| formula | symmetry | method | mean Bader charge (Ba) [e] | mean Bader charge (Pb) [e] | mean Bader charge (Sb) [e] | mean Bader charge (O) [e] |
|---|---|---|---|---|---|---|
| Ba3Pb2SbO9 | P-1 | r2SCAN | 1.60 | 1.95 | 2.95 | -1.29 |